First-principles data

Q: What does PBEsol give for palladium diffusing through bulk iridium (remark: the same calculation in r2SCAN missed its lab check)?
A: The E_m(Pd_Ir–V_Ir) is 2.74 eV.